Simulation summary

Crystal, Case, Method, Remark, "Shortest adsorbate–surface O–Mo distance (O of the adsorbate, Mo of the surface) [Å]", "Shortest adsorbate–surface C–Mo distance (C of the adsorbate, Mo of the surface) [Å]", "Δz of the precursor's Ru from the undisturbed layer's top heavy atom, positive above it [Å]", Total Bader charge of the adsorbed molecule [e]
bare Mo(110), "tricarbonyl(trimethylenemethane)ruthenium adsorbed on a full inhibitor layer of trimethoxy(propyl)silane (bound by Si(nPr)(OMe)3 → SiC5H13O2* + CH2O* + ½ H2; 2.0 per nm²), less one molecule per cell,, 1.54 nm² cell", r²SCAN+rVV10, the adsorbed molecule has taken so much charge that it has all but reacted, 2.09, 2.09, -3.0, -3.28